Relaxed structures from a DFT study of Mn in place of Ti paired with a vacancy of O at the head-to-tail 90° domain wall on (101) in tetragonal PbTiO3

They can include metastable forms and reference structures, such as a clean host or a free molecule. Learned potentials proposed many of the starting structures, and made any amorphous part.

The defect with the wall at one place (MnO155Pb52Ti51, net moment 3 μB), relaxed in r2SCAN+rVV10:
259
Lattice="5.7218 7.7498 0 -5.7218 7.7498 0 2.3966 -0.0001 37.0891" pbc="T T T"
O 1.134 1.938 0.384
O -1.718 5.813 0.441
O 1.133 5.813 0.383
O 4.004 5.813 0.442
O -1.718 9.688 0.442
O 1.134 9.688 0.384
O 4.004 9.688 0.442
O 1.134 13.563 0.384
O -0.271 3.876 1.809
O -0.27 7.751 1.809
O 5.451 7.751 1.81
O -0.271 11.626 1.81
Ti -0.461 1.939 2.071
Ti -0.461 5.814 2.071
Ti -0.461 9.689 2.071
Ti -0.461 13.564 2.071
Pb 2.303 3.876 2.204
Pb -3.42 7.751 2.205
Pb 2.302 7.752 2.204
Pb 2.302 11.627 2.205
O 1.076 1.939 3.248
O 1.077 5.814 3.247
O 1.076 9.689 3.248
O 1.076 13.564 3.248
O -1.784 5.814 3.26
O 3.938 5.814 3.26
O -1.784 9.688 3.26
O 3.938 9.689 3.26
O 2.386 3.876 4.666
O -3.335 7.751 4.667
O 2.386 7.752 4.666
O 2.387 11.627 4.667
Ti -3.587 5.814 4.94
Ti 2.135 5.814 4.938
Ti -3.587 9.689 4.939
Ti 2.135 9.69 4.939
Pb -0.842 3.877 5.053
Pb -0.842 7.752 5.053
Pb 4.88 7.752 5.054
Pb -0.842 11.627 5.054
O 0.825 1.938 6.115
O -2.029 5.814 6.109
O 0.824 5.814 6.113
O 3.693 5.814 6.109
O -2.029 9.689 6.11
O 0.825 9.69 6.115
O 3.692 9.689 6.11
O 0.826 13.564 6.117
O -0.732 3.876 7.536
O -0.732 7.752 7.536
O 4.988 7.751 7.537
O -0.733 11.627 7.537
Ti -0.992 5.814 7.801
Ti 4.727 5.814 7.803
Ti -0.993 9.689 7.803
Ti 4.729 9.69 7.803
Pb 1.751 3.874 7.924
Pb -3.972 7.75 7.929
Pb 1.751 7.754 7.924
Pb 1.75 11.628 7.929
O 0.572 1.936 8.973
O -2.298 5.814 8.981
O 0.575 5.814 8.966
O 3.417 5.814 8.977
O -2.3 9.687 8.981
O 0.572 9.692 8.973
O 3.422 9.692 8.981
O 0.569 13.564 8.98
O 1.863 3.874 10.399
O -3.857 7.75 10.406
O 1.863 7.754 10.399
O 1.864 11.629 10.406
Ti 1.603 1.937 10.67
Ti 1.606 5.814 10.659
Ti 1.603 9.691 10.67
Ti 1.6 13.564 10.675
Pb -1.376 3.877 10.79
Pb -1.376 7.751 10.79
Pb 4.347 7.756 10.789
Pb -1.375 11.622 10.789
O 0.296 1.935 11.847
O -2.553 5.814 11.838
O 0.296 5.814 11.833
O 3.175 5.814 11.824
O -2.554 9.693 11.839
O 0.295 9.694 11.847
O 3.168 9.686 11.839
O 0.299 13.564 11.863
O -1.264 3.872 13.269
O 4.458 7.749 13.266
O -1.264 7.757 13.269
O -1.264 11.629 13.266
Ti -1.527 5.814 13.536
Ti 4.2 5.814 13.523
Ti -1.522 9.688 13.538
Ti 4.2 9.689 13.538
Pb 1.219 3.875 13.637
Pb 1.219 7.753 13.637
Pb -4.505 7.744 13.671
Pb 1.217 11.634 13.671
O 0.044 1.914 14.709
O -2.83 5.814 14.723
O 0.042 5.814 14.668
O 2.865 5.814 14.664
O -2.834 9.681 14.713
O 0.044 9.714 14.709
O 2.887 9.697 14.713
O 0.024 13.564 14.752
O 1.326 3.858 16.102
O 1.326 7.769 16.102
O -4.374 7.736 16.164
O 1.348 11.641 16.163
Ti 1.107 1.938 16.393
Ti 1.094 5.813 16.372
Ti 1.108 9.688 16.393
Ti 1.079 13.563 16.44
Pb 3.817 3.885 16.498
Pb -1.866 7.735 16.525
Pb 3.817 7.741 16.498
Pb 3.856 11.64 16.525
O 2.636 5.813 17.437
O -0.197 1.928 17.582
O -3.062 5.814 17.595
O -0.227 5.813 17.564
O -3.032 9.707 17.571
O -0.197 9.699 17.582
O 2.69 9.671 17.57
O -0.248 13.563 17.656
O 4.055 3.896 19.036
O -1.684 7.744 18.98
O 4.054 7.731 19.036
O 4.038 11.633 18.98
Mn 3.945 5.812 19.134
Ti -1.862 9.692 19.232
Ti 3.86 9.682 19.232
Pb 0.934 3.924 19.341
Ti -1.885 5.812 19.258
Pb 0.933 7.701 19.34
Pb 6.582 7.783 19.327
Pb 0.862 11.588 19.326
O 2.528 1.911 20.432
O -0.288 5.813 20.387
O -0.306 9.668 20.382
O 2.528 9.715 20.431
O 5.415 9.707 20.383
O 2.658 5.811 20.452
O 2.517 13.562 20.476
O 1.083 3.869 21.79
O 6.72 7.709 21.761
O 1.084 7.756 21.789
O 0.998 11.665 21.76
Ti 1.023 1.912 22.05
Pb 3.787 3.96 22.075
Ti 1.015 5.812 22.053
Pb 3.788 7.66 22.074
Ti 1.023 9.711 22.05
Ti 1.145 13.561 22.137
Pb -1.804 7.83 22.181
Pb 3.918 11.542 22.18
O 2.454 1.883 23.203
O -0.375 5.813 23.246
O 2.473 5.812 23.214
O 5.298 5.812 23.175
O -0.398 9.661 23.237
O 2.454 9.742 23.203
O 5.324 9.713 23.238
O 2.497 13.562 23.292
O 3.922 3.871 24.611
O -1.774 7.749 24.634
O 3.921 7.753 24.611
O 3.949 11.624 24.634
Ti -1.574 5.811 24.91
Ti 4.15 5.811 24.859
Ti -1.573 9.706 24.888
Ti 4.149 9.667 24.888
Pb 1.39 3.881 25.014
Pb 1.39 7.742 25.014
Pb 7.116 7.772 25.039
Pb 1.394 11.601 25.039
O 5.466 5.812 26.043
O 2.601 1.933 26.069
O -0.241 5.812 26.082
O 2.604 5.812 26.059
O -0.255 9.707 26.073
O 2.601 9.69 26.069
O 5.467 9.666 26.073
O 2.623 13.562 26.095
O 1.289 3.872 27.484
O 7.014 7.747 27.494
O 1.289 7.752 27.484
O 1.292 11.626 27.494
Ti 1.54 5.812 27.746
Ti 1.541 1.939 27.761
Ti 1.541 9.684 27.761
Ti 1.549 13.562 27.765
Pb 4.517 3.881 27.871
Pb 4.517 7.743 27.871
Pb -1.202 7.751 27.874
Pb 4.519 11.622 27.874
O 2.851 1.94 28.937
O -0.023 5.812 28.924
O 2.846 5.812 28.928
O 5.696 5.812 28.922
O -0.022 9.687 28.926
O 2.851 9.683 28.937
O 5.7 9.686 28.926
O 2.85 13.562 28.95
O 4.396 3.876 30.35
O 4.396 7.748 30.35
O -1.325 7.751 30.352
O 4.397 11.623 30.352
Ti -1.072 5.812 30.615
Ti 4.65 5.812 30.617
Ti -1.073 9.688 30.618
Ti 4.649 9.686 30.618
Pb 1.908 3.877 30.737
Pb 1.908 7.747 30.737
Pb 7.631 7.75 30.741
Pb 1.909 11.624 30.741
O 3.084 1.938 31.789
O 0.239 5.812 31.793
O 3.084 5.812 31.787
O 5.961 5.812 31.793
O 0.238 9.688 31.795
O 3.084 9.686 31.789
O 5.96 9.686 31.795
O 3.086 13.562 31.791
O 1.78 3.875 33.213
O 1.78 7.75 33.213
O 7.503 7.75 33.215
O 1.782 11.625 33.215
Ti 2.023 1.938 33.481
Ti 2.022 5.813 33.48
Ti 2.023 9.687 33.481
Ti 2.024 13.562 33.481
Pb 5.01 3.875 33.594
Pb -0.712 7.75 33.592
Pb 5.01 7.75 33.594
Pb 5.009 11.625 33.592
O 0.462 5.813 34.645
O 6.184 5.813 34.645
O 0.462 9.687 34.645
O 6.184 9.688 34.645
O 3.339 1.939 34.662
O 3.339 5.813 34.661
O 3.339 9.687 34.661
O 3.339 13.563 34.663
O 4.864 3.875 36.057
O -0.859 7.75 36.057
O 4.864 7.75 36.057
O 4.863 11.625 36.057
Ti -0.681 5.813 36.338
Ti 5.041 5.813 36.338
Ti -0.681 9.688 36.338
Ti 5.041 9.688 36.338
Pb 2.298 3.876 36.426
Pb 2.298 7.751 36.426
Pb 8.019 7.751 36.427
Pb 2.298 11.626 36.427

The defect with the wall at one place (MnO155Pb52Ti51, net moment 3 μB), relaxed in r2SCAN+rVV10:
259
Lattice="5.7218 7.7498 0 -5.7218 7.7498 0 2.1353 -0.0001 37.0891" pbc="T T T"
O 1.123 1.938 0.382
O -1.728 5.813 0.44
O 1.123 5.813 0.382
O 3.994 5.813 0.44
O -1.728 9.688 0.44
O 1.123 9.688 0.382
O 3.994 9.688 0.44
O 1.124 13.563 0.383
O -0.28 3.876 1.808
O -0.28 7.751 1.808
O 5.441 7.751 1.808
O -0.28 11.626 1.808
Ti -0.471 1.939 2.068
Ti -0.471 5.814 2.068
Ti -0.471 9.689 2.068
Ti -0.471 13.564 2.069
Pb 2.292 3.876 2.201
Pb -3.43 7.751 2.201
Pb 2.292 7.752 2.201
Pb 2.292 11.627 2.201
O 1.067 1.938 3.245
O 1.067 5.814 3.244
O 1.067 9.689 3.245
O 1.066 13.563 3.246
O -1.793 5.814 3.258
O 3.928 5.814 3.258
O -1.793 9.688 3.258
O 3.928 9.689 3.258
O 2.378 3.876 4.664
O -3.344 7.751 4.664
O 2.378 7.752 4.664
O 2.378 11.627 4.664
Ti -3.596 5.814 4.936
Ti 2.126 5.814 4.934
Ti -3.596 9.689 4.936
Ti 2.126 9.69 4.935
Pb -0.85 3.877 5.049
Pb -0.85 7.752 5.049
Pb 4.871 7.752 5.05
Pb -0.851 11.627 5.05
O 0.817 1.938 6.112
O -2.037 5.814 6.106
O 0.816 5.814 6.11
O 3.685 5.814 6.105
O -2.037 9.689 6.106
O 0.817 9.69 6.112
O 3.684 9.689 6.106
O 0.817 13.564 6.114
O -0.738 3.876 7.533
O -0.739 7.752 7.533
O 4.982 7.751 7.534
O -0.74 11.627 7.533
Ti -0.999 5.814 7.796
Ti 4.72 5.814 7.798
Ti -1 9.689 7.798
Ti 4.722 9.69 7.798
Pb 1.745 3.874 7.919
Pb -3.979 7.75 7.924
Pb 1.745 7.754 7.919
Pb 1.743 11.629 7.924
O 0.566 1.937 8.969
O -2.304 5.814 8.978
O 0.568 5.814 8.962
O 3.41 5.814 8.973
O -2.306 9.687 8.977
O 0.566 9.692 8.969
O 3.416 9.692 8.977
O 0.562 13.564 8.976
O 1.858 3.874 10.395
O -3.863 7.75 10.401
O 1.858 7.754 10.395
O 1.859 11.629 10.401
Ti 1.598 1.937 10.664
Ti 1.601 5.814 10.653
Ti 1.598 9.691 10.664
Ti 1.595 13.564 10.67
Pb -1.381 3.878 10.784
Pb -1.381 7.75 10.785
Pb 4.342 7.757 10.782
Pb -1.38 11.621 10.782
O 0.291 1.935 11.842
O -2.558 5.814 11.834
O 0.292 5.814 11.829
O 3.171 5.814 11.818
O -2.558 9.692 11.834
O 0.291 9.694 11.842
O 3.164 9.686 11.834
O 0.294 13.564 11.858
O -1.268 3.872 13.264
O 4.456 7.749 13.26
O -1.267 7.756 13.264
O -1.267 11.629 13.26
Ti -1.53 5.814 13.532
Ti 4.198 5.814 13.514
Ti -1.526 9.688 13.531
Ti 4.196 9.69 13.531
Pb 1.216 3.877 13.632
Pb 1.216 7.751 13.632
Pb -4.507 7.745 13.663
Pb 1.215 11.632 13.664
O 0.04 1.915 14.703
O -2.833 5.814 14.719
O 0.039 5.814 14.664
O 2.864 5.814 14.656
O -2.837 9.68 14.707
O 0.04 9.713 14.703
O 2.885 9.698 14.707
O 0.022 13.563 14.744
O 1.327 3.858 16.096
O 1.326 7.769 16.095
O -4.377 7.736 16.156
O 1.346 11.641 16.157
Ti 1.101 1.938 16.385
Ti 1.094 5.813 16.369
Ti 1.101 9.688 16.386
Ti 1.072 13.563 16.428
Pb -1.87 3.891 16.52
Pb 3.813 3.886 16.489
Pb -1.87 7.736 16.52
Pb 3.813 7.741 16.489
O 2.639 5.814 17.429
O -0.197 1.937 17.577
O -3.068 5.813 17.591
O -0.224 5.813 17.562
O -3.036 9.703 17.564
O -0.198 9.69 17.577
O 2.686 9.672 17.565
O -0.254 13.563 17.64
O -1.695 3.884 18.982
O -1.695 7.742 18.982
O 4.052 7.735 19.028
O -1.673 11.64 19.026
Mn 3.943 5.813 19.119
Ti -1.903 9.698 19.224
Ti 3.818 9.677 19.224
Pb 0.867 3.924 19.343
Ti -1.939 5.813 19.254
Pb 0.868 7.702 19.344
Pb 6.549 7.789 19.337
Pb 0.824 11.594 19.34
O 2.505 1.916 20.423
O -0.321 5.812 20.403
O 2.69 5.813 20.446
O -0.329 9.665 20.388
O 2.506 9.708 20.424
O 5.393 9.713 20.387
O 2.479 13.563 20.465
O 1.012 3.877 21.806
O 1.011 7.748 21.805
O 6.649 7.712 21.767
O 0.931 11.662 21.77
Ti 0.82 1.929 22.076
Pb 3.548 3.977 22.053
Ti 0.794 5.812 22.096
Pb 3.547 7.648 22.053
Ti 0.82 9.696 22.076
Pb -2.099 7.838 22.183
Pb 3.621 11.537 22.184
Ti 0.947 13.563 22.166
O 2.313 1.876 23.217
O 2.337 5.812 23.217
O 5.166 5.812 23.208
O 2.313 9.746 23.218
O -0.528 5.812 23.289
O -0.539 9.655 23.264
O 5.183 9.72 23.263
O 2.354 13.563 23.291
O 3.726 3.869 24.631
O -1.973 7.747 24.647
O 3.727 7.754 24.632
O 3.748 11.627 24.647
Ti -1.838 5.812 24.929
Ti 3.885 5.812 24.87
Ti -1.839 9.708 24.892
Ti 3.882 9.666 24.891
Pb 1.103 3.878 25.026
Pb 1.103 7.746 25.026
Pb 6.818 7.777 25.05
Pb 1.096 11.597 25.05
O 2.363 1.932 26.078
O -0.475 5.811 26.096
O 2.368 5.812 26.069
O 5.231 5.811 26.052
O -0.491 9.704 26.074
O 2.363 9.691 26.078
O 5.231 9.67 26.074
O 2.382 13.562 26.107
O 1.033 3.871 27.484
O 6.754 7.748 27.492
O 1.033 7.752 27.484
O 1.032 11.625 27.493
Ti 1.267 5.812 27.747
Ti 1.27 1.939 27.763
Ti 1.27 9.685 27.763
Ti 1.276 13.562 27.766
Pb 4.24 3.881 27.866
Pb 4.24 7.743 27.866
Pb -1.477 7.753 27.87
Pb 4.244 11.621 27.87
O 2.583 1.938 28.938
O -0.287 5.812 28.927
O 2.578 5.812 28.929
O 5.43 5.812 28.923
O -0.287 9.686 28.928
O 2.583 9.685 28.939
O 5.435 9.687 28.928
O 2.58 13.562 28.95
O 4.125 3.875 30.349
O 4.125 7.748 30.349
O -1.595 7.75 30.351
O 4.126 11.623 30.351
Ti -1.344 5.812 30.615
Ti 4.378 5.812 30.616
Ti -1.345 9.688 30.617
Ti 4.377 9.685 30.617
Pb 1.635 3.877 30.736
Pb 1.635 7.747 30.736
Pb 7.359 7.749 30.74
Pb 1.637 11.624 30.74
O 2.813 1.938 31.789
O -0.033 5.812 31.794
O 2.812 5.812 31.787
O 5.689 5.812 31.793
O -0.034 9.688 31.795
O 2.813 9.686 31.789
O 5.688 9.686 31.795
O 2.814 13.562 31.792
O 1.509 3.875 33.212
O 1.509 7.749 33.213
O 7.231 7.75 33.214
O 1.51 11.624 33.214
Ti 1.751 1.938 33.48
Ti 1.75 5.812 33.479
Ti 1.751 9.687 33.48
Ti 1.752 13.562 33.48
Pb 4.738 3.875 33.591
Pb -0.984 7.75 33.59
Pb 4.738 7.75 33.591
Pb 4.738 11.625 33.59
O 0.19 5.812 34.644
O 5.912 5.812 34.645
O 0.19 9.687 34.645
O 5.912 9.687 34.645
O 3.067 1.938 34.661
O 3.067 5.812 34.66
O 3.067 9.687 34.661
O 3.068 13.562 34.663
O 4.592 3.875 36.056
O -1.131 7.75 36.056
O 4.592 7.75 36.056
O 4.591 11.625 36.056
Ti -0.953 5.813 36.337
Ti 4.769 5.813 36.336
Ti -0.953 9.688 36.337
Ti 4.769 9.688 36.337
Pb 2.026 3.876 36.424
Pb 2.026 7.751 36.424
Pb 7.748 7.751 36.424
Pb 2.026 11.626 36.424

The defect with the wall at one place (MnO155Pb52Ti51, net moment 5 μB), relaxed in r2SCAN+rVV10:
259
Lattice="5.7218 7.7498 0 -5.7218 7.7498 0 3.1135 -0.0001 37.0891" pbc="T T T"
O 1.327 1.938 0.396
O 1.327 5.813 0.395
O 1.327 9.688 0.396
O 1.327 13.563 0.396
O -1.522 5.813 0.451
O 4.2 5.813 0.451
O -1.522 9.688 0.451
O 4.2 9.688 0.451
O -0.073 3.876 1.818
O -0.073 7.75 1.818
O 5.649 7.751 1.818
O -0.072 11.625 1.818
Ti -0.262 1.938 2.079
Ti -0.262 5.813 2.079
Ti -0.261 9.688 2.079
Ti -0.261 13.563 2.078
Pb 2.5 3.876 2.209
Pb -3.221 7.751 2.209
Pb 2.5 7.75 2.209
Pb 2.501 11.625 2.209
O 1.278 1.938 3.253
O -1.584 5.813 3.267
O 1.278 5.813 3.253
O 4.138 5.813 3.267
O -1.584 9.688 3.267
O 1.278 9.688 3.253
O 4.138 9.688 3.267
O 1.278 13.563 3.253
O 2.597 3.876 4.669
O -3.125 7.751 4.669
O 2.596 7.75 4.669
O 2.597 11.625 4.669
Ti -3.372 5.813 4.939
Ti 2.35 5.813 4.94
Ti -3.372 9.688 4.94
Ti 2.35 9.688 4.94
Pb -0.627 3.875 5.053
Pb -0.627 7.751 5.053
Pb 5.095 7.75 5.052
Pb -0.627 11.626 5.052
O 1.039 1.938 6.116
O -1.812 5.813 6.109
O 1.039 5.813 6.116
O 3.909 5.813 6.109
O -1.813 9.688 6.109
O 1.039 9.688 6.116
O 3.909 9.688 6.109
O 1.04 13.563 6.115
O -0.506 3.875 7.532
O -0.506 7.751 7.532
O 5.217 7.75 7.532
O -0.505 11.626 7.532
Ti -0.759 1.938 7.796
Ti -0.759 5.813 7.796
Ti -0.759 9.688 7.796
Ti -0.76 13.563 7.796
Pb 1.984 3.876 7.919
Pb -3.737 7.751 7.917
Pb 1.984 7.75 7.919
Pb 1.985 11.625 7.917
O 0.807 1.939 8.965
O -2.068 5.813 8.973
O 0.806 5.813 8.966
O 3.655 5.813 8.975
O -2.067 9.689 8.976
O 0.807 9.688 8.965
O 3.655 9.688 8.976
O 0.807 13.563 8.964
O 2.108 3.876 10.391
O -3.612 7.751 10.389
O 2.108 7.75 10.391
O 2.11 11.625 10.389
Ti 1.856 1.938 10.656
Ti 1.856 5.813 10.657
Ti 1.856 9.688 10.656
Ti 1.857 13.563 10.652
Pb -1.123 3.872 10.77
Pb 4.599 7.748 10.775
Pb -1.123 7.754 10.77
Pb -1.123 11.628 10.775
O 0.544 1.938 11.832
O -2.295 5.813 11.816
O 0.546 5.813 11.835
O 3.423 5.813 11.823
O -2.301 9.689 11.825
O 0.544 9.688 11.832
O 3.421 9.687 11.825
O 0.548 13.563 11.83
O -0.996 3.874 13.245
O -0.996 7.752 13.245
O 4.727 7.751 13.248
O -0.995 11.625 13.248
Ti -1.235 5.813 13.5
Ti 4.485 5.813 13.519
Ti -1.237 9.689 13.513
Ti 4.485 9.687 13.513
Pb 1.503 3.875 13.625
Pb -4.223 7.748 13.629
Pb 1.503 7.751 13.625
Pb 1.499 11.628 13.629
O 0.32 1.942 14.68
O -2.553 5.813 14.675
O 0.32 5.813 14.683
O 3.166 5.813 14.693
O -2.55 9.7 14.7
O 0.32 9.684 14.68
O 3.172 9.676 14.7
O 0.32 13.563 14.677
O 1.649 3.878 16.088
O 1.649 7.748 16.088
O -4.081 7.762 16.082
O 1.641 11.614 16.082
Ti 1.459 1.944 16.369
Ti 1.444 5.813 16.364
Pb -1.514 7.744 16.449
Ti 1.459 9.682 16.369
Pb 4.208 11.632 16.449
Ti 1.471 13.563 16.366
Pb 4.208 3.854 16.469
Pb 4.208 7.772 16.469
O -2.718 5.813 17.487
O 2.962 5.813 17.484
O -2.765 9.664 17.511
O 2.957 9.712 17.511
O 0.103 1.97 17.573
O 0.106 5.813 17.585
O 0.103 9.656 17.573
O 0.183 13.563 17.581
O -1.407 7.731 18.927
O 4.315 11.645 18.927
O 4.367 3.785 18.963
Mn 4.418 5.813 19.016
O 4.367 7.841 18.963
Ti -1.187 5.813 19.183
Ti -1.131 9.701 19.201
Ti 4.591 9.675 19.201
Pb -3.856 7.805 19.269
Pb 1.866 11.571 19.269
Pb 1.83 3.891 19.362
Pb 1.83 7.735 19.362
O 2.997 1.889 20.38
O 0.099 5.813 20.412
O 2.94 5.813 20.449
O 0.17 9.647 20.42
O 2.997 9.737 20.38
O 5.892 9.729 20.42
O 2.938 13.563 20.368
O 1.688 3.853 21.84
O 7.356 7.7 21.762
O 1.688 7.773 21.84
O 1.634 11.676 21.762
Ti 1.926 1.913 22.04
Ti 1.926 9.713 22.04
Ti 1.972 5.813 22.074
Ti 2.012 13.563 22.117
Pb -0.766 3.874 22.158
Pb -0.766 7.752 22.158
Pb 4.888 7.798 22.204
Pb -0.834 11.578 22.204
O 3.235 1.917 23.223
O 0.37 5.813 23.248
O 6.082 5.813 23.165
O 0.357 9.725 23.226
O 3.235 9.709 23.222
O 6.079 9.651 23.226
O 3.261 5.813 23.286
O 3.292 13.563 23.299
O 4.779 3.874 24.627
O 4.779 7.752 24.627
O -0.907 7.76 24.676
O 4.815 11.616 24.676
Ti -0.657 5.813 24.915
Ti 5.035 5.813 24.883
Ti -0.671 9.677 24.927
Ti 5.051 9.699 24.927
Pb 2.301 3.881 25.035
Pb 2.301 7.745 25.035
Pb -3.414 7.758 25.061
Pb 2.308 11.618 25.061
O 3.488 1.945 26.091
O 0.65 5.813 26.104
O 3.495 5.813 26.091
O 6.354 5.813 26.053
O 0.643 9.703 26.099
O 3.488 9.681 26.091
O 6.364 9.673 26.099
O 3.493 13.563 26.101
O 2.186 3.875 27.518
O 7.912 7.75 27.515
O 2.186 7.751 27.518
O 2.19 11.626 27.515
Ti 2.443 1.942 27.783
Ti 2.444 5.813 27.774
Ti 2.443 9.684 27.783
Ti 2.455 13.563 27.78
Pb -0.298 3.88 27.9
Pb -0.298 7.746 27.9
Pb 5.421 7.745 27.896
Pb -0.301 11.631 27.896
O 0.876 5.813 28.948
O 6.596 5.813 28.937
O 0.877 9.69 28.947
O 6.599 9.686 28.947
O 3.752 1.94 28.959
O 3.75 5.813 28.956
O 3.752 9.686 28.959
O 3.756 13.563 28.965
O 5.301 3.877 30.37
O 5.301 7.749 30.37
O -0.419 7.751 30.374
O 5.303 11.625 30.374
Ti -0.166 5.813 30.639
Ti 5.556 5.813 30.635
Ti -0.166 9.689 30.638
Ti 5.555 9.687 30.638
Pb 2.814 3.877 30.756
Pb 2.814 7.749 30.756
Pb -2.908 7.752 30.759
Pb 2.814 11.624 30.759
O 3.99 1.939 31.807
O 1.147 5.813 31.814
O 3.992 5.813 31.806
O 6.869 5.813 31.809
O 1.146 9.69 31.813
O 3.99 9.687 31.807
O 6.868 9.686 31.813
O 3.992 13.563 31.809
O 2.69 3.876 33.232
O 2.69 7.75 33.232
O 8.413 7.75 33.231
O 2.691 11.625 33.231
Ti 2.932 1.939 33.498
Ti 2.932 5.813 33.497
Ti 2.932 9.687 33.498
Ti 2.933 13.563 33.498
Pb 0.195 3.875 33.608
Pb 0.195 7.751 33.608
Pb 5.917 7.75 33.608
Pb 0.195 11.625 33.608
O 4.25 1.938 34.677
O 1.372 5.813 34.66
O 4.25 5.813 34.677
O 7.093 5.813 34.659
O 1.372 9.688 34.66
O 4.25 9.688 34.677
O 7.093 9.688 34.66
O 4.251 13.563 34.678
O 5.775 3.876 36.07
O 0.053 7.751 36.07
O 5.775 7.75 36.07
O 5.775 11.625 36.07
Pb 3.201 3.876 36.437
Ti 0.227 5.813 36.35
Ti 5.949 5.813 36.35
Pb -2.52 7.751 36.438
Pb 3.201 7.75 36.437
Ti 0.227 9.688 36.35
Ti 5.948 9.688 36.35
Pb 3.201 11.625 36.438
